Calculated properties

Formula, Space group, Functional, Hole effective mass m_h* harmonically averaged over directions [mₑ], Hill-averaged shear modulus G_H [GPa], Hill-averaged Young's modulus [GPa], Highest zone-center phonon frequency of the computed cell [cm⁻¹], Excess enthalpy over a mechanical mixture of Cmcm CaZrO3 and Cmcm CaHfO3 [meV atom⁻¹], Poisson's ratio (Voigt–Reuss–Hill average)
Ca2HfZrO6, C2/m, HISS+SOC, 0.914, 74.79, 193.2, 757.7, 0.180, 0.291